Crystal & Space group & System & Method & Result & measured \\
\hline
TiVF$_8$ & P4/mmm & - & r²SCAN+U & ρ 3.38 g cm⁻³; decomposition energy ΔE$_d$ (compound minus competing phases) 29 meV atom⁻¹ & - \\
Mo$_3$O$_7$ & I$\bar{4}$m2 & - & PBEsol & volume per atom 12 Å3/atom & - \\
cubic BaCl$_2$ & Fm$\bar{3}$m & non-spin-polarized & r²SCAN & ρ 3.50 g cm⁻³; atomisation energy per atom 4.50 eV per atom & BaCl2 (Pnma): cohesive energy = 312.1 kcal/mol (298 K); BaCl2 (α, monoclinic): density = 3.856 g/cm³ (297 K) \\
Rb$_2$W$_2$NCl$_5$ & P4/mmm & - & r²SCAN+U+rVV10 & heat of formation -1.0 eV per atom & - \\
HgAuF$_4$ & P$\bar{1}$ & - & r²SCAN & volume per atom 16 Å3/atom & - \\
Y$_2$MnTiO$_6$ & P2$_1$/c & - & r²SCAN+U & donor d-state share of the VB top or acceptor d-state share of the CB bottom (whichever is smaller) 52 % & - \\
Na$_2$PbFeO$_5$H & C2/m & - & the learned potential PET-OMATPES, at its own relaxed structure and not DFT's & volume V after geometry optimisation with a machine-learned force field 11.55 Å3/atom; ML-potential energy of formation for structures optimised with the same potential -1.417 eV per atom; machine-learned force field energy above the hull of competing phases at MLFF-optimised geometries 27 meV atom⁻¹ & - \\
Cs$_3$CuF$_6$ & C2/m & - & PBE & ρ 4.44 g cm⁻³; decomposition energy ΔE$_d$ (compound minus competing phases) -12 meV atom⁻¹; atomisation energy per atom 3.54 eV per atom & - \\
Cs$_2$AgAu & R$\bar{3}$m & - & PBE & volume per atom 54 Å3/atom & - \\
Li$_2$ReI$_6$ & P$\bar{6}$2m & - & r²SCAN+rVV10 & heat of formation -0.6 eV per atom & - \\
AuPSe & R$\bar{3}$ & - & HSE06 & calculated direct band gap 1.82 eV & - \\
Fe$_4$NiP & P3m1 & - & r²SCAN & magnetization M 1.8 μB/atom & - \\
HgZrTeO$_6$ & P4$_2$nm & - & r²SCAN+rVV10 & ρ 7.34 g cm⁻³; atomisation energy per atom 4.75 eV per atom & - \\
Li$_2$Mn$_3$CrO$_8$ & C2/m & - & r²SCAN & ρ 4.32 g cm⁻³; decomposition energy ΔE$_d$ (compound minus competing phases) -1 meV atom⁻¹; atomisation energy per atom 5.02 eV per atom & - \\
δ-Al(OH)$_3$ & - & - & r²SCAN & ρ 2.77 g cm⁻³; decomposition energy ΔE$_d$ (compound minus competing phases) -6 meV atom⁻¹; atomisation energy per atom 4.61 eV per atom & Al(OH)3 (P21/c): cohesive energy = 716.42 kcal/mol (enthalpy of atomisation at 298.15 K); Al(OH)3 (hexagonal AH3): density = 2.42 g/cm³ \\
NpB$_2$ & P6/mmm & - & PBE & heat of formation -0.4 eV per atom & - \\